Q: What does rev-vdW-DF2 give for the reaction CH3OH* → CH3* + OH* on W(110) (remark: not checked against measurements)?
A: The ΔE of reaction with adsorbates at infinite separation is -1.84 eV.

Q: What does HSE06-D3(BJ)//r²SCAN+rVV10 give for the reaction [CH3O3S]* + MoCl5 → Cl* + [CH3O3S]MoCl4 at a full inhibitor layer of methanesulfonic acid (bound by MeSO3H + OH* → CH3SO3* + H2O; 3.4 per nm²) on amorphous SiO2 with 4.1 OH/nm² (1.45 nm² cell) (remark: not checked against measurements; one patch of a glass that a learned potential made; the slab has a lower form)?
A: The reaction energy before product desorption, relative to the separated reactants is -0.49 eV and the E(separated products) − E(separated reactants) is 0.44 eV.

Q: What does RPBE//rev-vdW-DF2 give for the reaction MoO(CH2CHCHCH2)* → Mo(CH2CHCHCH2)* + O* on Mo(110) (remark: this method puts whole depositions too far uphill; close to its periodic image, so may depend on the cell's size)?
A: The ΔE of reaction with adsorbates at infinite separation is -0.13 eV.

Q: What does rev-vdW-DF2 give for surface decomposition of SiBr4* to SiBr3* + Br* on the Si termination of Mo3Si(110) (remark: not checked against measurements)?
A: The ΔE of reaction with adsorbates at infinite separation is -1.62 eV.

Task: estimate the rev-vdW-DF2//r²SCAN+rVV10 result for the reaction SiH2(NEt2)2 → C8H21N2Si* + H* (by C-H scission; SiH2(NEt2)2 = bis(diethylamino)silane) on clean ruthenium (0001) surface (1.57 nm² cell) (remark: not checked against measurements; other bonds change too).
Answer: reaction energy before product desorption, relative to the separated reactants -3.64 eV

Task: estimate the rev-vdW-DF2 result for detachment of the CCHCHCHCH ring from Ir(cyclo[CCHCHCHCH])* on Ir(111), with both the ring and Ir remaining adsorbed (remark: this method puts whole depositions too far uphill).
Answer: ΔE of reaction with adsorbates at infinite separation 0.56 eV

Task: estimate the optB88-vdW//r²SCAN+rVV10 result for the reaction [C2H3O2]* + Zr(NMe2)4 → NMe2* + [C2H3O2]Zr(NMe2)3* (Zr(NMe2)4 = tetrakis(dimethylamido)zirconium) at a full inhibitor layer of acetic acid (bound by AcOH → C2H3O2* + ½ H2; 5.6 per nm²), less one molecule per cell, on bare TiN(100) (1.78 nm² cell) (remark: not checked against measurements).
Answer: reaction energy before product desorption, relative to the separated reactants -0.68 eV

Q: What does RPBE//rev-vdW-DF2 give for the reaction Rh(acac)3* → Rh(CH3C(O)CHC(CH2)O)(acac)2* + H* on Si-terminated MnP-type RhSi(011) (axes b < a < c) (acac: acetylacetonate) (remark: this method puts whole depositions too far uphill)?
A: The ΔE of reaction with adsorbates at infinite separation is -1.53 eV.